Task: estimate the LDA result for Si (C2/m) (remark: doubtful: the gap is so narrow that the bands may be crossed or inverted).
Answer: theoretical smallest direct gap 0.413 eV
In the lab, Si (Fd-3m) shows a smallest direct gap of 3.3 eV (approximate direct optical transition threshold).

Q: What does PBE+SOC give for Ti-site Nb in a sheet of ZrTiSe₄ (25% Nb)?
A: The work function Φ is 5.24 eV.

Task: estimate the MACE-MPA-0 (machine-learned potential) result for a neutral In-site vacancy (site 2 of 2) in a sheet of InGaTe₂ (36-atom cell, from the pure elements).
Answer: energy of formation 2.21 eV

Q: What does PBEsol give for Sc₂YGaN₄ (Pmmm)?
A: The a-axis length is 3.177 Å, the unit cell dimension b is 4.638 Å and the unit cell dimension c is 6.298 Å.